Simulation summary

RPBE on rescaled r2SCAN geometries predicts that a suspended 1.97 nm diameter [111]-oriented nanowire of Ta (space group Im-3m, cubic) (temperature 300 K, axial current flow, 48 atoms in the 1D unit cell) (remark: not checked against measurements; the k-mesh may miscount a channel) has a ballistic conductance at E − E_F = -0.2 eV of 29.6 G₀, a ballistic conductance at E − E_F = -0.1 eV of 27.1 G₀, a ballistic conductance at E − E_F = +0.1 eV of 28.8 G₀ and a ballistic conductance at E − E_F = +0.2 eV of 28.6 G₀. RPBE predicts that an ordinary bond between two As atoms in the near-interface region of Al2O3 on (001)-oriented, As-terminated In0.5Ga0.5As (1.2 Å into the In0.5Ga0.5As from interface 1, the upper As-terminated (001) face of In0.5Ga0.5As against Al2O3, total charge 0, reaction: among the atoms of As-As + NH3, a step that breaks As-Al, O-Al and N-H and forms As-H) (remark: one path at one site in one model; a more direct path may be much lower; the products have a lower arrangement; not checked against measurements) has a reverse barrier of 0.96 eV. LAK on r2SCAN geometries predicts that a Zn atom (bonded to 4 O; 3.64 Å from the defect) at an O vacancy with one H 2.5 Å away (charge -1; as H on metal; the missing O was bonded to 2 In and 2 Zn; the metals nearest to the vacant site are In at 1.6 Å, In at 1.9 Å, In at 2.5 Å, Zn at 2.5 Å and Zn at 2.8 Å) in a-InGaZnO (In:Ga:Zn = 5:1:6) (remark: such values missed their lab check; a learned potential made the glass; it may ionize in a larger cell; metals trap two of the electrons, and in HSE06 such forms are almost never as stable as charge +1; includes a lasting rearrangement of the glass) has a ⁶⁷Zn C_Q of 14.4 MHz. r2SCAN molecular dynamics gives the recoil ejection of ZnF from the surface of rearranged form of amorphous InGaZnO4 with OH, then modified (added HF: 3.4 per nm²) (kick along the outward normal to the group ZnF as a whole with ligands that it shared with its neighbours, which has 3 Zn-O and 1 F-Zn bonds to the surface and whose Zn lies 1.29 Å below the highest atom, 1.16 nm² cell at 0 K, one trajectory after a recoil of 8.927 eV, the departing fragment being the kicked atoms with any ligands that hung on them, less any that have broken away) (remark: may be off, as the trajectory didn't conserve energy well; a learned potential made the glass) a kinetic energy of the departing fragment along the surface normal at t = 119.8 fs of 1.01 eV, a kinetic energy of the departing fragment along the surface normal at t = 154.3 fs of 0.45 eV and a kinetic energy of the departing fragment along the surface normal at t = 203.78 fs of 0.26 eV. rev-vdW-DF2 gives a 6-atom Bi cluster on monolayer MoTe2 (lowest form found, unreacted with the surface) (remark: the same calculation in r2SCAN+rVV10 missed its lab check) an E_b = [n E_adatom/slab − E_cluster/slab − (n − 1) E_slab]/n of 1.92 eV, a single-atom removal energy, referenced to an isolated adatom on the surface of 2.31 eV, a binding energy per atom relative to free atoms (positive = bound) of 2.38 eV, an energy to split into supported clusters of 4 and 2 atoms of 1.29 eV and an energy to split into supported clusters of 3 and 3 atoms of 2.22 eV. r2SCAN on HSE06 geometries predicts that Mg on Si's site next to Si on C's site in 4H-SiC (space group P63mc) (4H polytype, charge +3, spin 1/2, on the quasi-cubic site of C and the quasi-cubic site of Si, about Cs symmetry, nucleus: Si with 4 C at 1.82 to 1.97 Å, 1 Mg at 2.39 Å and 3 Si at 2.45 to 2.49 Å, part of the defect, 4.29 Å from the atom with the most spin) (remark: the isotropic part lacks core polarization) has a Fermi-contact hyperfine coupling a for silicon-29 of 2.24 MHz and an A_dip(²⁹Si) (A∥ = A_iso + 2A_dip) of 0.22 MHz. RPBE predicts that diffusion of Se along the fcc Ag Σ5 (210)[001] symmetric tilt GB (remark: the same calculation in r2SCAN missed its lab check; may depend on the cell's width) has a selenium interstitial or interstitialcy migration barrier in the [001] direction of 0.58 eV. r2SCAN on HSE06 geometries gives Cr replacing In (CrIn) in bixbyite In2O3 (charge +2, spin 1/2, on the In site with 6 O at a mean 2.19 Å, about C2 symmetry, nucleus: O with 1 Cr at 1.82 Å and 3 In at 2.32 to 2.36 Å, 1.82 Å from the atom with the most spin, mean of 2 alike) (remark: in a test radical the isotropic part was over 25% off the all-electron value) an isotropic hyperfine parameter a for ¹⁷O of -3.03 MHz and a ¹⁷O anisotropic hfi parameter (A∥ − a)/2 of -8.33 MHz. r²SCAN predicts that near-interface O vacancy in Si4O5N2/Si(001) (a-Si4O5N2 side, 4.7 Å from interface 1, site with 2 Si nearest neighbors) (remark: one site in one model; shallow levels aren't counted; the defect moves or rebonds away from this site; its rebonding leaves an atom further out short of a bond) has a stable charge state q for E_F = E_V (Si) of 1 e and a stable charge state with the Fermi level at the conduction band minimum of Si of 0.00 e. RPBE on rescaled r2SCAN geometries gives interstitial O paired with Ag substituting for Mo in Mo (space group Im-3m, cubic) (periodic simulation cell of 108 sites) (remark: not checked against measurements; the interaction reaches far, so further shells and periodic images may matter) a binding energy (most stable structure identified, positive for attraction and negative for repulsion) of 0.602 eV. HSE06 on r2SCAN geometries predicts that an O atom (bonded to 3 Ga; 3.12 Å from the defect) at interstitial H (charge +1; as a hydroxyl; nearest metals Ga at 2.3 Å, Ga at 2.4 Å, Ga at 2.7 Å, Ga at 2.9 Å and Ga at 3.0 Å) in a-GaZnO (Ga:Zn = 5:1) (remark: such values missed their lab check; a learned potential made the glass) has a ¹⁷O quadrupolar coupling constant C_Q of 4.90 MHz. HSE gives interstitial S in Si2N2O (space group Cmc21) (in the lowest form on its migration path) (remark: a rival form or path lies close; not checked against measurements) a relaxation volume ΔV_rel of the 0 charge state of 5.7 Å3. r2SCAN+rVV10 predicts that rock-salt MgO with 8 Be for Mg in 16 formula units (lowest arrangement found, stress-free, space group I41/a) (remark: not checked against measurements; the rock-salt cell is probably only metastable; the rock-salt cell is far from its ideal form) has a Be effective coordination number of 4, a largest deviation of Be from its ideal lattice site of 1.25 angstrom and a largest deviation of O from its ideal lattice site of 1.45 angstrom. HSE predicts that Au replacing Ga (AuGa) in β-Ga2O3 (space group C2/m, monoclinic) (charge +1, spin 1/2, on the Ga site with 6 O at a mean 2.00 Å, about C1 symmetry, nucleus: O with 2 Ga at 1.87 to 2.00 Å and 1 Au at 2.00 Å, 2.0 Å from the atom with the most spin) (remark: the sign means little, as η is near 1) has a ¹⁷O C_Q of 8.41 MHz and a η of 0.96. B2GP-PLYP-D3(BJ)//ωB97X-D3(BJ) gives the gas-phase dissociation ZrPh(OMe)3 → Zr(OMe)3 + Ph (remark: not checked against measurements) a bond strength (BDE, 0 K) of 3.63 eV. GGA-PBEsol predicts that SiO2(101)-supported Sn_4 (α-cristobalite phase, 2.4 –OSiMe3 and 2.4 –OH per nm² of surface) (lowest-lying isomer found, unreacted with the support) (remark: the same calculation in r2SCAN+rVV10 missed its lab check; an atom lies within the surface; may include a change of the surface itself; includes the cost of raising sunken adatoms to the surface) has a single-atom removal energy, referenced to an isolated adatom on the surface of 3.36 eV. TASK gives a Si vacancy near the HfO2/Si(001) interface (3.1 Å beneath the top (001) surface of Si in contact with HfO2, interface 1) (remark: one site in one model; includes a wider rearrangement of the stack; the carrier is trapped on other atoms nearby; its rebonding leaves an atom further out short of a bond; the same calculation in HSE06 missed its lab check) a thermodynamic charge-state transition energy (+2/+1) from the top of the silicon valence band of 0.49 eV. DD-RSH-CAM gives K at an interstitial site (K_i) in Al7BN8 (space group Cm, monoclinic) (ordered alloy) (remark: the guest may have taken a host atom's site) a nearest-neighbour K–N distance, charge state 0 of 2.39 angstrom. rev-vdW-DF2 on r2SCAN+rVV10 geometries predicts that the reaction As-As + HF → As-F + H-As of one molecule with one As-As bond in glassy As2Se3 (lowest obtained in a survey of bonds of the same type) (remark: barely checked against measurements; a learned potential made the glass; probably about 0.2 eV too low, to judge by coupled cluster on molecules) has a relative TS energy ΔE_TS (w.r.t. the gas-phase reactant and guest-free glass) of 0.73 eV. RPBE at r2SCAN's lattice gives a complex of Mg replacing B and C replacing B (MgB–CB) in zinc blende BN (q = 0, point group Cs) a shortest C–N bond length at the defect of 1.433 angstrom. HISS predicts that interstitial oxygen in amorphous indium gallium oxide (In:Ga = 1:1) (at a site where it rests at charge 0 as a peroxide ion, with O bonded to Ga at 1.89 Å, In at 2.21 Å, and O bonded to In at 2.15 Å, Ga at 2.27 Å, In at 2.37 Å, Fermi level at the conduction band minimum, against ½O2) (remark: a learned potential made the glass; not checked against measurements, and a related check on crystals missed; a single hole may be bound too weakly; one site in one model) has a defect formation energy, q = -1 of -0.23 eV. r2SCAN-D4//ωB97X-D3(BJ) predicts that the gas-phase dissociative ionization e⁻ + NbCl4(NHtBu) → NbCl3(NHtBu)⁺ + Cl + 2 e⁻ (remark: not checked against measurements) has a thermochemical threshold at 0 K of 9.97 eV. RPBE predicts that an O dangling bond (one Hf back-bond) near the a-HfO2/1L-MoS2 interface (1.4 Å into the amorphous HfO2 from interface 1, total charge 0, reaction: O-H + H′2 → O-H′ + HH′) (remark: one path at one site in one model; more than one step, with one saddle converged; not checked against measurements) has a forward activation energy of 1.19 eV and a reverse barrier of 1.18 eV. transition-state theory on RPBE with r2SCAN+rVV10's prefactor gives the W monomer at an A step (square microfacet) on Re(0001) (remark: the same calculation in r2SCAN+rVV10 missed its lab check on barriers) an edge-diffusion jump rate per path along the base of the step at 25 °C of 0.017 s⁻¹, an edge-diffusion jump rate per path along the base of the step at 100 °C of 13 s⁻¹, an edge-diffusion jump rate per path along the base of the step at 250 °C of 23000 s⁻¹ and an edge-diffusion jump rate per path along the base of the step at 400 °C of 1.4e+06 s⁻¹.